[r²SCAN] LaFeSi2 (P21/m), neutral B interstitial, 32-atom cell, from the pure elements: energy of formation = 1.74 eV
[r²SCAN] Ta5NbRh2 (P-4m2), W substituting for Nb, 1 in 4: density of electronic states g(E) within roughly 0.4 eV on either side of the Fermi level = 0.671 states/eV per atom
[r²SCAN] LaB2C2 (P4/mbm): ΔHf = -0.58 eV per atom
[r²SCAN+SOC] Cd5S3Te2 (Cm), neutral Cd-on-Te antisite (site 1 of 2), 30-atom cell, from the pure elements (remark: doubtful: it includes the strain energy of another functional's geometry): energy of formation = 2.82 eV
[HSE06+D3(BJ)] SiSSe (C2/m), Ga substituting for Si, 1 in 12: calculated widest gap in the density of states around EF = 2.764 eV, net spin magnetization integrated over the cell = 1 μ_B, largest local magnetic moment (spin contribution) = 0.131 μ_B
[PBEsol] tetragonal AgCu₂ (I4/mmm), V_Ag (q = 0) defect, supercell of 27 atoms, under copper-rich conditions: energy of formation = 1.32 eV
[r²SCAN] monoclinic Ca₂AuAsO₆ (C2/m): ΔHf = -1.96 eV per atom
[SevenNet-l3i5 (machine-learned potential)] CsRbMn2Br6 (P-6m2) (remark: not the ground state): highest Γ-point phonon frequency of the simulation cell = 181.0 cm^-1, ΔH_mix relative to CsMnBr₃ (P63/mmc) and RbMnBr₃ (P63/mmc) = 0.775 meV atom⁻¹
[r²SCAN] chalcopyrite cadmium tin arsenide, Te_Cd defect, 1 in every 8 substituted: substitution energy E_sub = 2.24 eV
[PET-OMat-S (machine-learned potential)] tetragonal Mg₆IrZn (I4/mmm): shear modulus (VRH average) = 22.01 GPa, Young's modulus (Voigt–Reuss–Hill average) = 57.15 GPa, C11 = 106.9 GPa, C12 = 11.53 GPa, C13 = 46.24 GPa, C33 = 43.51 GPa
[HSE06] monoclinic Hf₂PdNiSi₄ (Pm), Sb_Si defect (site 4 of 4), 1 in every 16 substituted: density of electronic states g(E) within roughly 0.4 eV on either side of the Fermi level = 0.363 states/eV per atom
[HSE06] triclinic SrAg₈Ga₄ (P1̄), Li_Ag defect (10-fold site), 1 in every 16 substituted: substitution energy E_sub = -0.45 eV